Computed values

With HSE06 hybrid DFT, we obtain for platinum indium sulfide (Pt3In2S2) (R-3m) a calculated Eg of 0.00 eV. With HSE06 hybrid DFT, we obtain for CaCdCu4 intermetallic (F-43m) a DOS within ~0.2 eV of EF of 0.435 states/eV per atom. Calculations on MgHfCuZn intermetallic (F-43m) with DFT (PBEsol) yield an E_f of -0.15 eV/atom. Calculations on Ga4N3As (P3m1) with r²SCAN+D4 yield a DOS within ~0.2 eV of EF of 0.095 states/eV per atom. With PET-MAD-S 1.6 (machine-learned potential), we obtain for barium calcium bismuth fluoride (BaCaBiF) (P4/nmm) a bulk elastic modulus of 33 GPa. With HISS, we obtain for MoW3O12 (Pm) (remark: doubtful) an average electron effective mass of 0.42 m₀. With PET-OMAD-S (machine-learned potential), we obtain for Mg4VPAs6 (Cm) an average volume per atom of 24.5 A^3/atom. With r2SCAN meta-GGA, we obtain for barium platinum oxide (Ba2PtO4) (Cmmm) a hole conductivity effective mass (directional harmonic mean) of 1.140 m₀. Calculations on RbScF2Br2 (P4/mmm) with BEEF-vdW yield an average volume per atom of 26.7 A^3/atom. With HISS, we obtain for TaNiAl2 intermetallic (P4/mmm) (remark: without LO-TO splitting) a highest-frequency Γ mode without LO–TO splitting of 365 1/cm. With DFT (PBEsol), we obtain for cobalt zinc germanide (Co2Zn2Ge) (P-3m1) an average volume per atom of 13.1 A^3/atom. With DFT (PBEsol), we obtain for TiIrRhGa intermetallic (F-43m) a DOS within ~0.2 eV of EF of 0.992 states/eV per atom, an average Fermi velocity of 2.335 10⁵ m/s, an isotropically averaged Drude plasma energy of 3.579 eV and a ρ0λ averaged over transport directions of 10.07 10⁻¹⁶ Ω m².